Calculated properties

Mn2Co2Ni5 in No. 12 / DFT (LDA) (remark: doubtful: it includes the strain energy of another functional's geometry) / ΔEf 0.13 eV atom⁻¹
HfPt3Pd4 in No. 12, Mn_Hf, substitution level 1/4 / DFT-HSE06 / substitution energy E_sub 2.71 eV